Task: estimate the DFT (r2SCAN) result for the V_C–B complex in hexagonal WC (tungsten carbide) (P-6m2) (B coordinated by 6 W and 2 C).
Answer: net Bader charge of boron -0.89 e and QTAIM atomic basin volume of B 8.6 Å³